First-principles data

Within DFT (LDA), wurtzite Al₀.₆₇Sc₀.₃₃N containing 16.7 at.% yttrium relative to total cations ((0001) thin film under -2% biaxial strain, one quasirandom Al₂₄Sc₁₆Y₈N₄₈ supercell, monodomain state) (remark: the same calculation in r2SCAN+rVV10 missed its lab check) is found to have an effective thin-film piezoelectric coefficient d33,f (substrate-clamped, along the surface normal) of 14.70 pm/V. the gas-phase reaction H2O + Si(OH)3(Si(OH)3) → SiH(OH)3 + Si(OH)4 (second reactant: a molecular model of an oxygen vacancy, which is an Si-Si bond; surface modeled: silica) was studied in transition-state theory with Eckart tunneling on ωB97M-V//ωB97X-D3(BJ) (remark: not checked against measurements), where its log10 P_rxn (per collision, T = 100 °C, high-pressure limit) equals -21.9, its log10 P_rxn (per collision, T = 200 °C, high-pressure limit) equals -18.4, its log10 P_rxn (per collision, T = 300 °C, high-pressure limit) equals -16.1 and its log10 P_rxn (per collision, T = 400 °C, high-pressure limit) equals -14.4. Within DFT (r2SCAN), an O vacancy near the interface of Al2O3 on Si(001) (0.2 Å into the amorphous Al2O3 from interface 1, the upper (001) face of Si against Al2O3, total charge +1, reaction: H in the O vacancy → the vacancy + H on a nearby anion) (remark: one path at one site in one model; not checked against measurements) is found to have an energy difference between final and initial states, E_f − Ei of 0.15 eV. NH₃(a) → NH₂(a) + H(a) on RhAl(110)-Al/Rh was studied in rev-vdW-DF2, where its r(N···H) of the scissile bond in the transition structure equals 1.64 Å, its abs(ν_imag) at the TS, rigid slab equals 671 cm⁻¹, its Q_ads^TS (Bader, net) equals -0.53 e and its E_ZPE(TS) − E_ZPE(IS) equals -0.25 eV. A surface Si atom (bonded to 3 N, and to Cl of the adsorbate; 0.4 Å below the adsorbate-free surface's top heavy atom) beside intact adsorbed SiCl4 on clean (0001) surface of β-Si₃N₄ (surface coverage 0.67 nm⁻²) was studied in HSE06 ΔSCF on r2SCAN+rVV10 geometries (remark: its lab check passed, but had no case like this; the surface is metastable, as it has a lower form; at best metastable, as a reacted form is lower), where its Si 2p3/2 core ionization energy (relative to the vacuum level of the surface with no adsorbate, calibrated using one experimental peak) equals 108.34 eV and its Si 2p3/2 chemical shift referenced to the substrate's own Si 2p3/2 line equals 1.53 eV. The reaction Zr* + 4 F* + 2 pyridine(g) → Zr vacancy + ZrF4(py)2(g) (py = pyridine) at a top Zr atom (originally bonded to 6 F) on (100) face of β-ZrF₄ (cell area 1.54 nm²) was studied in HSE06-D3(BJ)//r2SCAN+rVV10 (remark: not checked against measurements), where its overall reaction energy per removed atom equals 1.08 eV. Within spin-polarized r2SCAN+rVV10 on geometries relaxed without spin, a wurtzite-phase Al₀.₆₇Sc₀.₃₃N(0001) layer between two platinum (111) contacts held at the same potential (8 cation planes thick, ordered alloy with zigzag chains of the rarer cation, fcc Pt strained to fit the film, abrupt single-domain model, with 1/3 N added for each outermost cation at its top interface, polarized toward the top interface) (remark: the same calculation in HSE06 missed its lab check) is found to have an electron barrier height for polarization directed away from the interface of 1.82 eV, a φBn at the interface where P points from the film into the electrode of 2.17 eV, a hole Schottky barrier height with polarization pointing away from the interface of 1.49 eV and a hole Schottky barrier height with polarization pointing toward the interface of 1.13 eV. Silicon substituting for nitrogen (Si_N) in TiN (Fm3̄m, No. 225) was studied in DFT (r2SCAN), where its QTAIM atomic charge q(Si) equals -1.19 e, its Si site moment, m(Si) equals 0.0 μB, its relaxation volume equals 12.4 Å3 and its nearest Si–Ti separation equals 2.28 Å. the aqueous cleavage of the Si-O bond of Si(OH)F2-OSiH3 (a cluster model of SiO2) by water (helped by acetic acid) (3 further explicit waters, etchant at 1 mol/L, associative path) was studied in ωB97M-V/C-PCM//B3LYP-D4 (remark: this method missed its lab check), where its relative Gibbs energy of the pre-reactive complex (25 °C, separated reactants as zero) equals 19.6 kJ/mol, its G_rel of the 1st TS (forming Si–O bond, 25 °C, zero at separated reactants) equals 35.4 kJ/mol, its G(first intermediate, adduct) − G(separated reactants) at 25 °C equals 22.3 kJ/mol, its ΔG‡ of TS2 (2 H transfers) measured from the separated reactants at 25 °C equals 47.5 kJ/mol, its Gibbs free energy of the second intermediate (adduct) relative to the separated reactants at 25 °C equals 43.6 kJ/mol and its TS3 free energy referenced to the free reactants (H transfer, 25 °C) equals 43.5 kJ/mol. Within r2SCAN+rVV10, acetylacetone (enol) adsorbed on a free monolayer of h-BN (undissociated, 0.74 molecules/nm²) is found to have a net Bader charge of the adsorbate of 0.00 e and a vacuum-level change caused by the adsorbate of -0.18 eV. Tc on Ga's site in InGaZnO4 (P2/m) (with its cations ordered, net spin 3 μB at charge +1 and 4 μB at charge 0) was studied in hybrid DFT (HSE06), where its offset ΔQ of the potential energy curve minima for charge states +1 and 0 equals 2.96 amu^½ Å and its ΔR_max between charge states +1 and 0 equals 0.27 Å. The adsorbed product of the step HfCl4 → HfCl3* + Cl* on bare Pt(111) surface (surface coverage 0.94 nm⁻²) was studied in r2SCAN on r2SCAN+rVV10 geometries (remark: the program warned about the relaxation's electronic state; the product may have lower forms), where its Φ (with adsorbate) equals 5.97 eV.